DFT results

| compound | symmetry | case | functional | result |
|---|---|---|---|---|
| NaCr₄N₄ | No. 87 | double counting: fixed, bands: r2scan, kelvin: 600 | r2SCAN+DMFT at 600 K with a fixed double counting, paramagnetic | DMFT spectral gap in the paramagnetic state 0.0 eV; ratio of the DMFT effective mass to the band mass 1.46; DMFT-calculated electronic heat capacity coefficient per f.u. 19.6 mJ/(mol K²); DMFT long-time local moment along one axis in the paramagnetic state, maximum over sites 0.39 μ_B; maximum instantaneous local moment along a single axis (DMFT) 1.98 μ_B |
| L21 Pd₂MnIn | - | double counting: fixed, kelvin: 600 | PBEsol+DMFT at 600 K with a fixed double counting, paramagnetic | DMFT spectral gap in the paramagnetic state 0.0 eV; DMFT long-time local moment along one axis in the paramagnetic state, maximum over sites 4.00 μ_B; maximum instantaneous local moment along a single axis (DMFT) 4.12 μ_B |